Calculated properties

| formula | theory | remark | minimum activation energy for surface diffusion by hopping [eV] |
|---|---|---|---|
| single Co atom adsorbed on Cu(111) | PBEsol | the same calculation in r2SCAN+rVV10 missed its lab check on barriers | 0.050 |